Pd5Zn [P-62m, No. 189]
functional: DFT-PBEsol
ab-plane ρ × λ: 10.63 10⁻¹⁶ Ω m²
c-axis resistivity–mean free path product: 17.76 10⁻¹⁶ Ω m²
ν_H: 0.374
longitudinal acoustic velocity (polycrystalline average): 4.745 km/s
aggregate shear-wave velocity V_S: 2.126 km/s
Debye temperature Θ_D from the average sound velocity: 293.7 K

Sc3PtGa2Al3 [P-62m]
functional: SCAN
computed band-gap energy: 0.00 eV

Ge5Sn3 [R3m, No. 160]
functional: DFT-PBEsol
lowest Γ-point phonon frequency excluding acoustic modes (imaginary reported as negative): 36.52 cm⁻¹

Al3Pd2Y [P6/mmm, No. 191]
functional: r²SCAN+SOC
formation enthalpy: -0.91 eV/atom

As4Ga4InN [R3m, No. 160]
functional: DFT-PBEsol
C44: 35.39 GPa
ν_H: 0.270
hardness (Vickers, empirical estimate): 6.242 GPa
longitudinal acoustic velocity (polycrystalline average): 4.856 km/s
aggregate shear-wave velocity V_S: 2.725 km/s
Debye temperature Θ_D from the average sound velocity: 326.7 K

CdF6InMo [P312, No. 149]
functional: LAK
remark: doubtful: it includes the strain energy of another functional's geometry
formation enthalpy: -2.58 eV/atom

Cr3WSb8 [P422], -2.4% biaxial strain in the (110) plane
functional: DFT-PBEsol
density of states within about 0.4 eV of the Fermi energy: 0.680 states/eV per atom
spin polarization ratio near the Fermi energy: 18.14 %
maximum spin magnetic moment on a single atom: 2.595 Bohr magnetons
strain energy E_s: 15.37 meV/atom
average in-plane stress (σ_xx + σ_yy)/2 (tensile > 0): -5.298 GPa

Al4MoPt2W [Pmmm, No. 47]
functional: vdW-DF2
density of states within about 0.2 eV of the Fermi energy: 0.856 states/eV per atom

B5N3PAs [Imm2]
functional: GW (G0W0@HSE06)
computed minimum direct energy gap: 1.613 eV

ZrTe (zirconium monotelluride) [P-6m2, No. 187]
functional: PET-OMAD-S (machine-learned potential)
K_0: 100 GPa

Ca5Se4Te [Immm, No. 71], at 1 GPa
functional: DFT-r2SCAN
remark: without LO-TO splitting
highest Γ-point phonon frequency: 247 cm⁻¹

Ag2AsLiSe4 [I-4, No. 82]
functional: HSEsol
computed band-gap energy: 1.37 eV

GaIn3Se2Te2 [Cm, No. 8]
functional: HSE06+D3(BJ)
formation enthalpy: -0.46 eV/atom

CsKH2 [R3m]
functional: DFT-PBEsol
computed band-gap energy: 2.51 eV

AuNNb3 [Pm-3m, No. 221]
functional: MACE-MPA-0 (machine-learned potential)
Hill-averaged shear modulus G_H: 88.06 GPa
VRH-averaged elastic modulus E: 238.1 GPa
C11: 430.3 GPa
C12: 186.9 GPa
C44: 70.78 GPa
ν_H: 0.352

Cu2Si [Fm-3m, No. 225]
functional: PET-OMat-S (machine-learned potential)
remark: without LO-TO splitting
highest Γ-point phonon frequency: 325 cm⁻¹

AsGeRh2Y [I4mm, No. 107]
functional: DFT-PBEsol
remark: without LO-TO splitting
highest Γ-point phonon frequency: 287 cm⁻¹

Cu4InZr [F-43m, No. 216]
functional: DFT-r2SCAN
density of states within about 0.2 eV of the Fermi energy: 0.578 states/eV per atom

Y2AlInO6 [Cm], -1% biaxial strain in the (100) plane
functional: N12-SX
computed minimum direct energy gap: 4.731 eV

LuSbSe [I4/mmm, No. 139]
functional: DFT-PBEsol
lowest Γ-point phonon frequency excluding acoustic modes (imaginary reported as negative): 45.16 cm⁻¹

LiMgN (lithium magnesium nitride) [F-43m, No. 216]
functional: DFT-r2SCAN
calculated density: 2.470 g/cm^3
average nearest-neighbour interatomic distance: 2.146 angstrom
a: 4.955 angstrom
average of the 8 shortest interatomic distances from the N site: 2.146 angstrom
expt.: a = 4.97 Å (filled zincblende); LiMgN (antifluorite type): density = 2.41 g/cm³

BeSe (beryllium selenide) [P4/nmm, No. 129], -1% uniaxial strain along [100]
functional: rVV10
strain energy E_s: 0.731 meV/atom
axial stress under uniaxial loading (tensile positive): -1.222 GPa

SnWO5 [Amm2]
functional: MACE-MPA-0 (machine-learned potential)
cell volume per atom: 14.5 Å3/atom

CdMgSe3Zn [Imm2, No. 44]
functional: DFT-PBEsol
remark: doubtful
relative permittivity ε_r (electronic contribution, averaged over directions): 6.481
zero-frequency electronic refractive index (directional average): 2.546